Calculations on KAlF4 (potassium tetrafluoroaluminate) (#63) with r2SCAN, of the electrons alone yield a birefringence of 0.010 and a refractive index (RI) of 1.377.